First-principles data

| Compound | Space group | System | Method | Remark | Result |
|---|---|---|---|---|---|
| the gas-phase reaction Al(C2H5)2(EtCp) → Al(C2H5)2 + EtCp | - | - | a collision-limit estimate on r2SCAN-D4//PBE0-D3(BJ) with Lindemann falloff | not checked against measurements | log₁₀ k_ub (s⁻¹), upper bound at T = 300 °C and p(N2) = 100 Pa -7.6 |
| single Ru adatom on θ-TaN(0001), with a full layer of NH in the places of the next N | - | - | RPBE | the same calculation in r2SCAN+rVV10 missed its lab check on barriers; the adatom is metastable, as it's lower once it enters or rearranges the surface; it may sink or react before it hops; it has partly or wholly broken a bond of the surface; an idealized termination | lowest-barrier direction's hop activation energy 0.907 eV |
| bare GaAs(111)B surface in its (2×2) phase | - | reaction AsH3(g) → AsH2* + H* (dissociative adsorption) at two atoms of one trimer (bare As and bare As), 1.66 nm² cell | r2SCAN+rVV10 | this method missed its lab check on barriers | activation barrier relative to the adsorbed state 2.04 eV; energy of the transition state above the separated reactants 1.79 eV; reverse barrier 1.99 eV; overall energy barrier (largest rise from any state to a later one) 2.04 eV |
| substitutional F on the O site in amorphous In-Zn-O (In:Zn = 5:1) | - | - | DFT-r2SCAN | a learned potential made the glass; not checked against measurements; some sites trap no further electrons; some of its traps are shallow in r2SCAN, and may ionise in a larger cell | site-to-site standard deviation of the +1/-1 thermodynamic transition level 0.38 eV |
| CoSi2 | Fm-3m | fluorite-type structure, under a constant hydrostatic tension of 2 GPa, in tension along [111], other stresses relaxed, stress and strain counted from the hydrostatic state | DFT-r2SCAN | - | d(Si–Si) (most elongated Si–Si bond, tensile strain ε = 0%) 2.666 Å; d(Si–Si) (most elongated Si–Si bond, tensile strain ε = 1%) 2.684 Å; d(Si–Si) (most elongated Si–Si bond, tensile strain ε = 2.5%) 2.713 Å; d(Si–Si) (most elongated Si–Si bond, tensile strain ε = 5%) 2.764 Å; d(Si–Si) (most elongated Si–Si bond, tensile strain ε = 7.5%) 2.827 Å; d(Si–Si) (most elongated Si–Si bond, tensile strain ε = 8.8%) 2.861 Å |
| SiO2 on Si(001) | - | Si dangling bond (backed by three Si, a model of the Pb1 centre) with added NH2 near the interface, 0.7 Å into the Si from interface 2 | HISS | one site in one model; the site was built around H, so may be tight; a lower structure may be missing; not checked against measurements | passivation reaction energy (negative if exothermic) exchanging atoms with N2 molecules and H2 molecules (Fermi level at mid-gap of Si) -2.43 eV; passivation reaction energy ΔE_r (products minus reactants, NH3 source, 1/2 H2 by-product, E_F at mid-gap of Si) -1.20 eV |
| InGaZnO4 | P2/m | nitrogen at an interstitial site, Ga and Zn ordered in rows, charge +3 | DFT-r2SCAN | such values missed their lab check | O 1s initial-state CLS (binding-energy scale, perfect-crystal reference) of one atom at a distance of 4.3 Å from the defect centre 1.36 eV; O 1s initial-state CLS (binding-energy scale, perfect-crystal reference) of one atom at a distance of 4.4 Å from the defect centre 1.33 eV |
| the aqueous cleavage of the Si-Si bond of Si(SiH3)2(OH)-SiH3 (a cluster model of silicon) by F⁻ | - | 6 further explicit waters, etchant at 1 mol/L, associative path | PBE0-D3(BJ)/SMD//B3LYP-D4 | this method missed its lab check; in ωB97M-V/SMD it lies below a neighboring minimum, so is no barrier from that side | free energy of the H-transfer transition state TS3 relative to the isolated reactants at 25 °C 52.5 kJ/mol |
| zinc-blende InAs | F-43m | scandium at the indium position, neutral, 1e20 defects/cm³ | r2SCAN + T-matrix and Boltzmann transport | this method missed its lab check; the host's gap nearly or wholly closes in this functional | average phonon-defect relaxation rate 1/τ at 0.5 THz, mass mismatch only 0.023 ns⁻¹; average phonon-defect relaxation rate 1/τ at 1 THz, mass mismatch only 0.51 ns⁻¹; average phonon-defect relaxation rate 1/τ at 1.5 THz, mass mismatch only 6.1 ns⁻¹; average phonon-defect relaxation rate 1/τ at 2 THz, mass mismatch only 27 ns⁻¹ |
| gas-phase reaction cyclo[C(CH3)CH2CH2CHCHCH] → cyclo[C(CH3)CH2CHCHCHCH] + H | - | - | a collision-limit estimate on PBE0-D3(BJ) with Lindemann falloff | not checked against measurements | log₁₀ k_ub (s⁻¹), upper bound at T = 300 °C and p(N2) = 100 Pa -10.1 |
| a single Co adatom on Ta(110) under 1.5% of biaxial compression | - | - | transition-state theory on r2SCAN+rVV10 | not checked against measurements; functionals disagree on its spin | jump rate per path along the easiest diffusion direction at 25 °C 56000 s⁻¹; jump rate per path along the easiest diffusion direction at 100 °C 1.9e+06 s⁻¹; jump rate per path along the easiest diffusion direction at 250 °C 1.1e+08 s⁻¹; jump rate per path along the easiest diffusion direction at 400 °C 1e+09 s⁻¹ |
| aqueous cleavage of the Sn-O bond of Sn(OH)3-OZn(OH)(H2O)2 (a cluster model of an oxide of In, Ga, Zn or Sn, such as IGZO or ITO) by HF with H3O⁺ | - | 3 further explicit waters, etchant at 1 mol/L, its parts already together, a path on which the metal first binds the new group | ωB97M-V/SMD//B3LYP-D4 | this method missed its lab check; includes the metal's uptake of water; the metal may hold too few waters; forms with a further bridge, which can be much lower, were left out | reactant-complex free energy at 25 °C, referenced to the free reactants -135.0 kJ/mol; G_rel of the 1st TS (forming Sn–F bond, 25 °C, zero at separated reactants) -122.0 kJ/mol; relative Gibbs energy of intermediate 1 (bond intact, new group other than H2O on the metal center, 25 °C, separated reactants = 0) -182.9 kJ/mol; Gibbs free energy of TS2 (2 H transfers) relative to the separated reactants at 25 °C -142.8 kJ/mol; Gibbs free energy of the second intermediate (bond intact, new non-water ligand on the metal) relative to the separated reactants at 25 °C -146.8 kJ/mol; Gibbs free energy of the product complex relative to the separated reactants at 25 °C -159.5 kJ/mol |
| gaseous ZrCl(OH)3 | - | name: chlorotrihydroxozirconium | CCSD(T)//ωB97X-D3(BJ) | not checked against measurements; the ion is at best metastable | vertical photodetachment energy of the anion 1.50 eV |
| GaP | F-43m | substitutional Se on the P site at the (111) intrinsic stacking fault, charge +1, relative to its site in the bulk on the polar fault's lower-energy side | r2SCAN (VASP) | not checked against measurements; uncertain by about 0.005 eV from the potential step across the fault | site energy at 0.4 Å from the fault center toward the anion face (hexagonal stacking) -0.025 eV; segregation energy in a hexagonally stacked layer 2.8 Å from the fault centre towards the cation face -0.021 eV; relative defect energy ΔE at a cubic (k) site 3.6 Å from the fault mid-plane towards the anion-polar face -0.002 eV; site energy at 5.9 Å from the fault center toward the cation face (cubic stacking) 0.003 eV; relative defect energy ΔE at a cubic (k) site 9.9 Å from the fault mid-plane towards the anion-polar face 0.001 eV |
| thermal ALD cycle RuH2(PF3)4 / purge / O2 / purge for Ru on Ru(0001) | - | doses: 10 Pa for 2 s then 100 Pa for 10 s, with 5 s purges | a mean-field microkinetic model on optB88-vdW//rev-vdW-DF2 (worse than guessing on published processes) | this model missed its lab check; near this end, growth that counts as self-limited may still rise with the dose | ALD window start temperature (temperature scan 50 to 400 °C) 150 °C |
| reaction Mo(N(CH3)2)3* → Mo(N(CH3)2)2* + N(CH3)2* on Mo(321) | - | - | rev-vdW-DF2 | - | breaking Mo-N bond distance at the TS 2.71 Å; ν_imag of the transition state (magnitude, slab frozen) 57 1/cm; net charge on the adsorbate at the saddle point (Bader partitioning) -0.92 e; ZPE correction to E_a,fwd -0.03 eV |
| hydroxyl-covered monoclinic ZrO2(-111) with 4.5 bridged OH groups per nm² | - | band of the bend of OH bonded to two Zr (the higher in wavenumber of 2 such; 2 modes per cell) at the reacting site after the step O-H* + HfCl4 → O-HfCl3* + HCl, 1.3 nm² cell | rev-vdW-DF2 | not checked against measurements; the product may have lower forms | surface-normal component of the infrared intensity per cell 3.8 km/mol |
| wurtzite AlN with Sc on 37.5% of the cation sites | - | stress-free, one quasi-random Al30Sc18N48 cell | r2SCAN+rVV10 | - | effective coordination of Al atoms 4.0; average bond length of Al 1.910 Å; effective coordination of Sc atoms 4.0; average bond length of Sc 2.073 Å; effective coordination of N atoms 3.8; average bond length of N 1.954 Å |
| a-SiO2 slab with 4.1 surface OH per nm² | - | (ethylcyclopentadienyl)(pyrrolyl)ruthenium adsorbed on a full inhibitor layer of acetic acid (bound by AcOH + OH* → C2H3O2* + H2O; 3.4 per nm²), 1.45 nm² cell | rev-vdW-DF2//r2SCAN+rVV10 | not checked against measurements; one patch of a glass that a learned potential made; the slab has a lower form | molecular E_ads, negative for exothermic adsorption -0.63 eV |
| HfAl2O5 with an amorphous structure | - | reaction Al-O + NH3 → Al-NH2 + H-O of one molecule with one Al-O bond, at one 1.85 Å bond picked as typical, with the attacked Al bonded to 5 O, and the leaving O to 3 Al at angles of 100° and 131° to the bond | r2SCAN on r2SCAN+rVV10 geometries | barely checked against measurements; a learned potential made the glass; other bonds change too; probably about 0.2 eV too low, to judge by coupled cluster on molecules; the search is unsure in glasses with a metal; includes the molecule's move from another atom, where it may react more easily | barrier height from the molecule's lowest-energy configuration adjacent to the bond 1.82 eV |
| Ti(CH3C(CH2)CH3)F3* → TiF3* + CH3C(CH2)CH3* on the Al-terminated Al3Ti(110) surface | - | - | r2SCAN+rVV10//rev-vdW-DF2 | the same calculation in rev-vdW-DF2 missed its lab check; may include the slab's own magnetism; no saddle was found on the path | energy of the highest point on the proposed path relative to the adsorbed reactant 0.62 eV |
| interstitial O2 molecule in amorphous In-Ga-Zn oxide (In:Ga:Zn = 3:2:1) | - | at a site beside a void where it rests at charge 0 as a triplet O2 molecule, with O bonded to no metal, and O bonded to In at 2.58 Å, Fermi level at the conduction band minimum, against O2 gas | DFT-r2SCAN | a learned potential made the glass; not checked against measurements, and a related check on crystals missed; without dispersion; one site in one model | energy required to form the defect in charge state 0 0.78 eV; energy required to form the defect in charge state -1 0.33 eV; energy required to form the defect in charge state -2 0.24 eV |
| reactant complex of the gas-phase reaction Ru(C2H5)Cp(CO)2 + Si(OH)4 → Ru(OSi(OH)3)(C2H5)(CO)2 + CpH | - | singlet; second reactant: a molecular model of a silanol, in a model with no Si-H; surface modeled: silica | r2SCAN-D4//ωB97X-D3(BJ) | not checked against measurements | relative enthalpy at 298 K (vs. separated reactants) -26.6 kJ/mol |
| a free-standing (101) film of 5 cation layers cut from tetragonal (P42/nmc) HfO2 | - | indexed on a 3.6 × 3.6 × 5.2 Å cell, with 4 × (O replaced by 2 F) on each face per 45 Å² cell | r2SCAN on r2SCAN+rVV10 geometries | not checked against measurements; it may have no barrier to the lower form; only metastable | surface formation energy (mean of both faces, relative to the crystal and free HF and H2O at 0 K) -1.14 J/m^2; energy with respect to the bulk monoclinic (P21/c) phase and isolated HF and H2O molecules at 0 K -169.6 meV per cation; formation energy of the F-substituted slab from the clean slab and HF with loss of H2O, per O replaced by 2 F (negative if favourable) -1.711 eV; unsigned vacuum potential jump ΔV_vac between opposite faces 0.00 eV |
| silicon vacancy defect on the (021) surface (Si termination) of C49-structured TiSi2 | - | ideal cut | DFT-r2SCAN | not checked against measurements; another, rearranged cut of this plane is lower; this ideal face wouldn't be stable in equilibrium | jump attempt frequency across [100] in Vineyard's harmonic transition state theory 6.7 THz; magnitude of the imaginary phonon frequency at the diffusion saddle point, across [100] 2.7 THz |
| amorphous Si3N4 with 4.3 NH2 and 4.3 NH per nm² | - | reaction N-H* + Ru(EtCp)2 → N-Ru(EtCp)* + EtCpH (Ru(EtCp)2 = bis(ethylcyclopentadienyl)ruthenium) at a full inhibitor layer of 2,2,6,6-tetramethyl-3,5-heptanedione (enol) (bound by Hthd + NH2* → C11H19O2* + NH3; 1.7 per nm²), less one molecule per cell,, 1.16 nm² cell | r2SCAN+rVV10 | not checked against measurements; its edge-sharing tetrahedra may be unusually reactive; one patch of a glass that a learned potential made; the reference layer relaxed to a lower form; the slab has a lower form | saddle-point energy relative to the isolated reactants 1.54 eV; shift of the transition-state energy by the inhibitor, inhibited less uninhibited surface, each at its best site -0.07 eV; reaction energy from the separated reactants to the adsorbed products 0.86 eV; reaction energy from the separated reactants to the separated products 2.59 eV |
| second transition state in the aqueous cleavage of the Ti-O bond of Ti(OH)3-OTi(OH)3 (a cluster model of TiO2) by HO2⁻ (keeping its O-O bond) | - | 3 further explicit waters, etchant at 1 mol/L, a path on which the metal first binds the new group; at this point: H transfer | B3LYP-D4/C-PCM | - | length of the Ti–O bond to the leaving group 1.837 Å; magnitude of the unstable-mode frequency 805 1/cm |
| tetragonal BaTiO3 | P4mm | arsenic at the barium position | r2SCAN with HSE06 band edges | the perfect host is probably unstable at 0 K | E_ZPL (electron capture, initial charge +2) 2.69 eV; reorganisation energy λ for electron capture by a centre of charge +2 1.31 eV; average phonon energy for electron capture in charge state +2 59 meV; classical barrier for nonradiative electron capture in the +2 charge state 0.36 eV; PL FWHM (300 K, electron capture, initial charge +2) 0.73 eV |
| gas-phase dissociative ionization e⁻ + Rh(hfac)(CO)2 → Rh(hfac)(CO) + CO⁺ + 2 e⁻ | - | hfac: hexafluoroacetylacetonato | ωB97M-V//ωB97X-D3(BJ) | not checked against measurements | thermodynamic threshold energy at 0 K 16.25 eV |
| elementary step AlH(CH3)2* → AlH(CH3)* + CH3* on NiAl(110) with mixed Al/Ni termination | - | - | harmonic transition-state theory on RPBE//rev-vdW-DF2 | - | decadic logarithm of the forward rate coefficient in s⁻¹ at 200 °C 6.5; decadic logarithm of the forward rate coefficient in s⁻¹ at 300 °C 7.4; decadic logarithm of the forward rate coefficient in s⁻¹ at 400 °C 8.1; log10(k_rev/s⁻¹) at 300 °C, per site at unit coverages 11.4; log10 of the reaction probability per incident gas molecule at 300 °C -0.8 |
| gaseous InMe3(NH3) | - | name: amminetrimethylindium | r2SCAN-D4//ωB97X-D3(BJ) | not checked against measurements; the ion is at best metastable | vertical detachment energy of the anion (weakly bound fragments) 1.21 eV |
| NiCp2 adsorbed on Ni/Si-terminated NiSi(111) precovered with 1.9 (Cp) per nm² | - | 1.54 nm² cell | optB88-vdW//rev-vdW-DF2 | the same calculation in rev-vdW-DF2 missed its lab check on clean surfaces | adsorption energy E_ads (negative = bound) -1.65 eV; ΔE_ads relative to the clean surface (positive = weaker adsorption) 0.25 eV |